Computed values

At the revTPSS level, β-CdP2 (space group P4_32_12, tetragonal) shows a D_calc of 4.12 g/cm³. In the lab, CdP2 (α, Pna21) shows a density of 4.18 g/cm³ (single crystal, X-ray).